Si, (Ge_{Si} + F_{i}) complex, q = -1
functional: DFT (r2SCAN)
remark: such values missed their lab check; one k-point can split like atoms by about 0.3 eV; the frozen core may make Si's shifts 10 to 20% too large
Si 2p initial-state CLS (binding-energy scale, perfect-crystal reference) of one atom at a distance of 0.3 Å from the defect centre: -0.05 eV
initial-state E_B(defective) − E_B(pristine) for Si 2p, averaged over 3 atoms 2.4 Å from the defect center: -0.54 eV
initial-state E_B(defective) − E_B(pristine) for Si 2p, averaged over 3 atoms 3.8 Å from the defect center: -0.25 eV
initial-state E_B(defective) − E_B(pristine) for Si 2p, averaged over 3 atoms 3.9 Å from the defect center: -0.33 eV
average initial-state Si 2p core-level shift (CLS, binding-energy scale) from pristine bulk for 3 atoms in the shell 4.5 Å from the defect center, lower in value of the shell's 2 environments: -0.33 eV
Si 2p BE shift vs. defect-free bulk in the initial-state approximation (single atom 4.5 Å from the defect centre, higher-valued of 2 environments at this distance): -0.25 eV